Within r2SCAN+D3(BJ), a sheet of MoSeTe (space group P21/m) (3 layers) is found to have a workfunction of 4.79 eV.

Within GGA-PBE, a (001) slab of rock-salt tin antimonide (space group Fm-3m) (film thickness 9.3 Å) is found to have a workfunction of 4.24 eV.

A (11-20) slab of CuLaGe (space group P63/mmc) (film thickness 8.6 Å) was studied in GGA-PBEsol, where its workfunction equals 3.46 eV.

Within GGA-PBEsol, a neutral S monovacancy (next to 1 Mo and 2 Ta) in a sheet of MoWTaS6 (27-atom supercell) (remark: doubtful) is found to have a workfunction of 5.81 eV.

A (001) slab of α-moly disilicide (space group I4/mmm) (film thickness 7.8 Å) was studied in GGA-PBEsol, where its workfunction equals 4.46 eV. In experiments on MoSi2 (I4/mmm), the work function is 4.73 eV.

Within GGA-PBEsol, a (11-20) slab of CuMgSrSb2 (space group P3m1) (film thickness 8.9 Å) is found to have a workfunction of 3.50 eV.

Within RPBE, a (110) slab of fluorite-type nickel disilicide (film thickness 11.5 Å) is found to have a workfunction of 4.50 eV. As measured, NiSi2 (Fm-3m) has a work function of 5.03 eV.

Within GGA-PBEsol, a (110) slab of copper (film thickness 8.8 Å) is found to have a workfunction of 4.46 eV. Experimentally, it has a work function of 4.7 eV (fcc, (110) face).